Zn 2p core electrons in ZnC$_{4}$N$_{6}$ (zinc dicyanamide) in Pnma (reference: zinc, in space group 194) was studied in DFT (r2SCAN), where its E$_{B}$ measured from E$_{VBM}$ equals 1020.24 eV, its XPS chemical shift equals -1.56 eV, its initial-state BE shift equals -3.68 eV and its screening contribution to the core-level shift equals 2.12 eV.